compound  space group  system  functional  remark  result
MoI₃* → MoI₂* + I* on the Si-terminated Mo₃Si(110) surface  -  -  RPBE//rev-vdW-DF2  -  activation energy from the adsorbed reactant 0.20 eV
amorphous GaZnO_x (Ga/Zn = 1/5)  -  Zn atom (bonded to 4 O; 3.47 Å from the defect) at an O vacancy (charge +2; the missing O was bonded to 1 Ga and 3 Zn; nearest metals Zn at 2.1 Å, Zn at 2.2 Å, Zn at 2.3 Å, Ga at 2.4 Å and Zn at 3.5 Å)  r²SCAN  such values missed their lab check; a learned potential made the glass; includes a lasting rearrangement of the glass  zinc-67 quadrupolar coupling C_Q 22.1 MHz; electric-field-gradient (EFG) asymmetry η 0.20
gas-phase reaction Zn(C2H5)(acac) → ZnH(acac) + C2H4  -  acac: acetylacetonate  r2SCAN+rVV10//PBE0-D3(BJ)  the same calculation in ωB97M-V missed its lab check  ΔrH(298 K) 103.7 kJ/mol
YAG (Y₃Al₅O₁₂)  -  interstitial ruthenium (Ruᵢ)  DD-RSH-CAM  a lower state may be missing; this method missed its lab check on levels  300 K emission peak width (FWHM) for capture of a CBM electron by the +3 charge state 0.76 eV
HfN  Fm-3m  H trapped at a vacancy of Hf  PBEsol on rescaled r2SCAN geometries  not checked against measurements  log10 of the vacancy concentration per host atom required to trap 50% of the H at 100 °C -8.6; log10 of the vacancy concentration per host atom required to trap 50% of the H at 400 °C -5.2; log10 of the vacancy concentration per host atom required to trap 50% of the H at 800 °C -3.7
elementary step CH₃C(O)C(CH)CH₂* + * → CH₂C(CH)C(CH₂)O* + H* on Ru(10-11)  -  -  RPBE//rev-vdW-DF2  -  activation energy from the adsorbed reactant 0.66 eV
α-Al2O3  R-3c  N on O's site next to a vacancy of Al, charge -1, spin 1/2, about C1 symmetry, nucleus: O with 3 Al at 1.76 to 1.83 Å, 2.76 Å from the atom with the most spin  r2SCAN on HSE06 geometries  -  ¹⁷O NQCC 2.92 MHz; Voronoi atomic spin population ρ 0.014 electrons
normal-density amorphous SiO₂ generated by bond switching  -  one CO molecule, bottleneck geometry for a single cell: centre to nearest atom of the empty glass 2.01 Å, ring composition 8 Si and 8 O, shortest guest–glass separation C···O 2.48 Å  PBE0-D3(BJ) on r2SCAN+rVV10 geometries  not checked against measurements; the glass is a bond-switching model  percolation barrier for permeation through the glass, measured from the free gas 0.96 eV; activation energy for diffusion, from the most stable site to the top of the easiest path through the glass 1.28 eV
amorphous InGaO_x (In/Ga = 3/1)  -  In atom (bonded to 5 O; to 6 O without the defect; 2.49 Å from the defect) at an O vacancy (charge +2; the missing O was bonded to 4 In; nearest metals In at 2.3 Å, In at 2.3 Å, In at 2.5 Å, In at 3.0 Å and In at 3.2 Å)  r²SCAN  not checked against measurements; a learned potential made the glass; includes a lasting rearrangement of the glass; without the cell's charged background, about 0.2 eV higher per unit of positive charge; with the core hole its sign may differ  initial-state contribution to the In 1s binding energy shift from the average over In atoms in the defect-free film -0.23 eV; initial-state In 1s core-level shift (CLS) from the same atom's binding energy in the pristine structure 0.01 eV
gas-phase reaction WCl3 → WCl2 + Cl  -  -  optB88-vdW//PBE0-D3(BJ)  a ground state's spin is unsure  ΔrH(298 K) 438.8 kJ/mol
zinc-blende GaP  -  interstitial hydrogen (Hᵢ), charge state -1, free-carrier scattering neglected, defect concentration 1 × 10²⁰ cm⁻³  r2SCAN + T-matrix and Boltzmann transport  this method missed its lab check on dopants that give free carriers; the defect's scattering is probably a little low; may not be converged in the phonon mesh  loss of lattice thermal conductivity (LTC) at 300 K 63 %; Δ(1/κ) at 300 K 17 m K/kW
gas-phase dissociative ionization e⁻ + Rh(hfac)(C2H4)2 → Rh(C2H4)2 + hfac⁺ (rearranged) + 2 e⁻  -  hfac: hexafluoroacetylacetonato  PBE0-D3(BJ)//ωB97X-D3(BJ)  not checked against measurements  reaction threshold energy from thermochemistry at 0 K 14.05 eV
wurtzite ZnO  P63mc  Pt on Zn's site, charge +1, spin 1/2, about Cs symmetry, nucleus: O with 3 Zn at 1.96 to 1.98 Å and 1 Pt at 2.21 Å, 2.21 Å from the atom with the most spin  DD-PBE0 on HSE06 geometries  -  ¹⁷O A_iso -109 MHz; anisotropic ¹⁷O hyperfine coupling constant b (A∥ = a + 2b) -38.6 MHz; ¹⁷O NQCC -3.83 MHz; Voronoi atomic spin population ρ 0.234 electrons
diamond cubic Si  -  substitutional oxygen (O_Si), charge 0, atom: Si with 1 O at 1.69 Å and 3 Si at 2.34 to 2.47 Å, 1.7 Å from the defect  PBEsol ΔSCF on r2SCAN geometries  such values missed their lab check; one k-point can split like atoms by about 0.3 eV; the frozen core may make Si's shifts 10 to 20% too large  ΔBE(Si 2p) vs. defect-free bulk 0.95 eV
gas-phase reaction ZnCl(NiPr2) → ZnCl + NiPr2  -  -  a collision-limit estimate on PBE0-D3(BJ)  not checked against measurements  upper bound on log10(k∞/s⁻¹) at 200 °C -12.2; upper bound on log10(k∞/s⁻¹) at 300 °C -6.9; upper bound on log10(k∞/s⁻¹) at 400 °C -3.1
amorphous In-Ga-Zn-O (In:Ga:Zn = 3:1:2)  -  O atom (bonded to 2 In, 1 Ga and 1 Zn; 3.09 Å from the defect) at interstitial H (charge -1; as H on metal; nearest metals Ga at 1.8 Å, In at 1.8 Å, Zn at 2.9 Å, In at 3.0 Å and In at 3.3 Å)  HSE06 on r2SCAN geometries  such values missed their lab check; a learned potential made the glass; usually not the lowest form at this charge  ¹⁷O QCC (C_Q) -1.62 MHz
reaction Al(dmap)* → Al* + dmap* on Al-terminated θ-CuAl2(001)  -  dmap: 1-dimethylamino-2-propoxide  harmonic transition-state theory on r2SCAN+rVV10//rev-vdW-DF2  the same calculation in rev-vdW-DF2 missed its lab check on barriers; DFT didn't follow the whole path  200 °C forward rate constant, log10(k/s⁻¹) 1.2; 300 °C forward rate constant, log10(k/s⁻¹) 3.2; 400 °C forward rate constant, log10(k/s⁻¹) 4.6; log10(k_rev/s⁻¹) at 300 °C, per site at unit coverages 0.5
β-Si₃N₄(0001) surface with OH and NH densities of 6.0 and 6.0 nm⁻², respectively  -  reaction Mo(C6H6)2 → Mo(C6H6)* + C6H6, 1.50 nm² surface unit cell, gas-phase pressure of 10 Pa  transition-state theory on HSE06-D3(BJ)//r2SCAN+rVV10  r2SCAN+rVV10 missed its lab check on sticking probabilities; a lower path may exist; a structure isn't fully relaxed; an upper limit; from a constrained structure, not a true saddle; the final products' energy is unknown; the product isn't quite the equation's; the slab has a lower form; with estimated vibrations  log10(net TOF / s⁻¹) at 150 °C, without competing reactions -26.2; log10(net TOF / s⁻¹) at 250 °C, without competing reactions -21.2; log10(net TOF / s⁻¹) at 350 °C, without competing reactions -17.8; log10(net TOF / s⁻¹) at 450 °C, without competing reactions -15.3
Si–N bond cleavage by H2O, aided by H₂PO₄⁻(aq), in the Si(NHSiH₃)₂(NH₂)-NH₂ cluster model of silicon nitride  -  3 additional explicit H₂O, etchant at 1 mol L⁻¹, associative reaction path  ωB97M-V/SMD//B3LYP-D4  this method missed its lab check  Gibbs free energy of the third intermediate (adduct) relative to the separated reactants at 25 °C 2.9 kJ/mol; G(INT4, adduct) − G(separated reactants) at 25 °C -19.8 kJ/mol; G_rel of the 5th TS (Si-O bond scission, T = 25 °C, referenced to separated reactants) 26.5 kJ/mol; relative free energy ΔG of the adduct IM5 at 25 °C (separated reactants taken as zero) -11.7 kJ/mol; Gibbs free energy of TS6 (Si-N bond cleavage) relative to the separated reactants at 25 °C 4.8 kJ/mol; free energy of the product complex with respect to the isolated reactants at 25 °C -54.0 kJ/mol
defect-pyrochlore AgNbO3  -  stress-free  LDA  not checked against measurements; functionals give different forms of the defect-pyrochlore cell; the defect-pyrochlore cell's phonons weren't tested  energy with the perovskite phase taken as zero 250.8 meV per formula unit
an O vacancy with added H near the interface of amorphous Al2O3 on amorphous InGaZnO4  -  6.4 Å into the amorphous InGaZnO4 from interface 1  HISS  one site in one model; the passivant doesn't stay bonded at the defect; includes a wider rearrangement of the stack; not checked against measurements  hydrogen binding energy (positive when bound, relative to the free atom) for EF at the bottom of the conduction band of amorphous InGaZnO₄ 2.82 eV
amorphous InGaO_x (In/Ga = 1/2)  -  In atom (neighbours O at 2.11, 2.15, 2.20, 2.31 and 2.63 Å; H at 1.75 Å; nearest metal Ga at 3.10 Å; 1.75 Å from the defect) at interstitial H (charge -1; as H on metal; nearest metals In at 1.8 Å, In at 2.0 Å, Ga at 2.8 Å, In at 3.0 Å and In at 3.6 Å)  HSE06 ΔSCF on r2SCAN geometries  not checked against measurements; a learned potential made the glass; usually not the lowest form at this charge; includes a lasting rearrangement of the glass; without the cell's charged background, about 0.2 eV higher per unit of positive charge  In 3d binding energy relative to the average for indium in the defect-free film -0.02 eV
AbA BcB-stacked MoSe₂ bilayer at 0° twist  -  compressed along the stacking direction at 2 GPa, stacking written bottom first, anions in caps  rev-vdW-DF2  not checked against measurements; sensitive to the choice of valence shells  vdW gap d_vdW (atomic plane to atomic plane) 2.947 Å
ordered Hf₀.₅Zr₀.₅O₂  P2₁  chromium substitutional on zirconium (Cr_Zr), chemically ordered alloy  r²SCAN  this charge state isn't settled  closest chromium–oxygen distance, charge state +2 1.65 Å; off-center distance of the Cr dopant, charge state +2 0.24 Å; closest chromium–oxygen distance, charge state +1 1.65 Å; off-center distance of the Cr dopant, charge state +1 0.31 Å; closest chromium–oxygen distance, charge state -4 1.96 Å; off-center distance of the Cr dopant, charge state -4 0.87 Å
2H-WSe2  P63/mmc  In on W's site  HSE06  not checked against measurements  0–0 transition energy for electron capture starting from charge state 0 0.90 eV; lattice reorganization energy λ (e⁻ capture, initial q = 0) 0.08 eV; avg. phonon energy (e⁻ capture at q = 0) 17 meV; Huang–Rhys factor S (lower bound, electron capture, q = 0) 4.7; classical activation energy for non-radiative electron capture by a centre of charge 0 2.02 eV; free-to-bound emission peak (radiative electron capture, initial q = 0) 0.82 eV
amorphous In-Ga-Zn-O (In:Ga:Zn = 5:1:6)  -  O atom (of a hydroxyl; neighbours Zn at 2.03 Å (which has 4 O), Ga at 2.08 Å (5 O), In at 2.51 Å (5 O); H at 0.978 Å; 0.98 Å from the defect) at interstitial H (charge -1; as a hydroxyl; nearest metals Zn at 2.4 Å, Ga at 2.5 Å, Zn at 2.6 Å, In at 2.8 Å and In at 3.0 Å)  HSE06 ΔSCF on r2SCAN geometries  a learned potential made the glass; it may ionize in a larger cell; metals trap two of the electrons, and in HSE06 such forms are almost never as stable as charge +1; without the cell's charged background, about 0.2 eV higher per unit of positive charge  O 1s binding energy relative to the average for oxygen in the defect-free film 1.22 eV
am-InGaZnO₄  -  O atom (bonded to 1 In and 2 Ga; 2.65 Å from the defect) at interstitial H (charge -1; as H on metal; nearest metals Ga at 1.7 Å, Zn at 1.7 Å, Ga at 3.0 Å, In at 3.3 Å and Ga at 3.4 Å)  HSE06 on r2SCAN geometries  such values missed their lab check; a learned potential made the glass; the structure isn't a minimum in HSE06; usually not the lowest form at this charge  ¹⁷O QCC (C_Q) 3.76 MHz
diffusion of fluorine along the Σ3 (111)[1-10] symmetrical tilt grain boundary in body-centered cubic tungsten  -  -  GGA-PBEsol  the same calculation in r2SCAN missed its lab check  energy of substitutional F relative to the lowest-energy F configuration there 0.65 eV; ΔE(F_i) relative to the most stable F state there 0.00 eV
4H-SiC  P6₃mc  oxygen-nitrogen pair (O_C–N_C), 4H polytype, charge +1, on the C site with 4 Si at 1.89 Å, atom: O with 3 Si at 1.79 to 1.83 Å, part of the defect  r2SCAN ΔSCF  such values missed their lab check  O 1s binding energy minus that of oxygen substituting for carbon in charge state +2 -1.13 eV; O 1s BE shift due to initial-state effects, relative to the O-on-C defect at q = +2 -1.63 eV; final-state contribution to the O 1s core-level shift relative to O on the C site in charge state +2 0.50 eV
amorphous In-Ga-Zn oxide (In:Ga:Zn = 2:1:2)  -  In atom (bonded to 5 O; 3.95 Å from the defect) at interstitial H (charge -1; as a hydroxyl; nearest metals Zn at 2.4 Å, Zn at 2.4 Å, Zn at 2.6 Å, In at 2.9 Å and In at 3.0 Å)  r²SCAN  such values missed their lab check, which had only other elements; a learned potential made the glass; it may ionize in a larger cell; metals trap two of the electrons, and in HSE06 such forms are almost never as stable as charge +1; includes a lasting rearrangement of the glass  nuclear quadrupole interaction constant C_Q(¹¹⁵In) -275 MHz; electric-field-gradient (EFG) asymmetry η 0.66
an adlayer of atomic B on Cu(111)  -  0.9 nm² cell  rev-vdW-DF2  lies above a mixture of thinner and denser layers in rev-vdW-DF2  work function of the adsorbate-covered surface at 17.7 per nm² 5.13 eV; layer-averaged Bader charge of the adsorbates at a surface density of 17.7 nm⁻² -0.07 e; work function of the adsorbate-covered surface at 22.2 per nm² 5.11 eV; layer-averaged Bader charge of the adsorbates at a surface density of 22.2 nm⁻² -0.07 e
NiAl  Pm-3m  substrate-free layer, 0.72 nm thick, parallel to the (100) plane, 5 atomic layers, Al-terminated on both sides, T = 300 K, transport along [010]  r²SCAN  not checked against measurements; a slightly lower magnetic state may exist  G_ball/W (ΔEF = -0.2 eV) 8.95 G₀/nm; G_ball/W (ΔEF = -0.1 eV) 9.65 G₀/nm; G_ball/W (ΔEF = +0.1 eV) 12.0 G₀/nm; G_ball/W (ΔEF = +0.2 eV) 12.3 G₀/nm